Simulation summary

compound & space group & system & functional & surface energy σ [J m⁻²] \\
\hline
Ni4PtCu & Amm2 & (001) surface & r2SCAN & 2.17 \\